Simulation summary

We ran r²SCAN on orthorhombic ordered NaSi0.75Ge0.25 (Pmm2, no. 25) (-0.5% isotropic strain within the (010) plane) and found that its atomic volume is 23.7 Å3/atom.